Simulation summary

formula	space group	case	theory	remark	result
Ta2Cs2Se3S3	#156	1 + 1 superlattice	PBEsol	-	E_form -1.07 eV per atom
ordered Hf0.5Ti0.5C	#12	-	WC	-	calculated E_g 0.00 eV
ZnCdHg2S4	P3m1	2 + 2 superlattice	Stillinger-Weber (force field)	-	atomic volume 23.6 Å^3/atom
AlAgSeS	#81	2 + 2 superlattice	PBEsol	-	m_e* 0.16 m0
SnGeS2Se2	#156	1 + 1 superlattice	PET-MAD-S 1.6+D3(BJ) (machine-learned potential)	-	bulk modulus B 38 GPa
SnHfCO	#160	-	r2SCAN	-	m_h* (harmonic average over directions) 0.473 m0
MoGeSi	#65	-	PBE	-	E_form -0.28 eV per atom
Ag2In5Sn	P4mm	-	r2SCAN	-	atomic volume 23.6 Å^3/atom
orthorhombic silicon disulfide	-	-	LDA	-	m_h* (harmonic average over directions) 1.443 m0
PtSSe	-	2D form	RPBE	doubtful	electron affinity χ 3.95 eV
CoFe4	#87	-	PBEsol	-	magnetic moment per atom 2.28 μB per atom
CoNiGe4	P4/mmm	-	PBE	-	atomic volume 15.5 Å^3/atom
Ge2Sb2S5	-	sheet, two layers, parallel, S over a deeper S	rev-vdW-DF2	-	interlayer binding energy of the bilayer 0.304 J m-2
ZnCdSeS	#156	-	PBEsol	-	m_e* 0.10 m0
ThGeTe	#139	-	rev-vdW-DF2	-	DOS within ~0.4 eV of E_F 0.277 states/eV per atom
tungsten disulfide (WS2)	-	2D form, two layers, parallel, S over W	r2SCAN	doubtful	electron affinity χ 3.96 eV